Simulation summary

- shorted FeCAP made of (111)-oriented Pca21 Hf0.5Zr0.5O2 and Ru(0001) electrodes, 6 cation planes thick, ordered alloy, hcp Ru strained to fit the film, abrupt single-domain model, polarization counted from cubic fluorite, with 1/2 O removed and 1/2 F added for each outermost cation at its top interface, polarized toward the top interface: PBEsol with a finer k-mesh on r²SCAN+rVV10 geometries (remark: not checked against measurements; includes any change in the interface's reconstruction) energy change from the stoichiometric interface (relative to O2 and F2 at 0 K, uncorrected) -0.11 eV per O replaced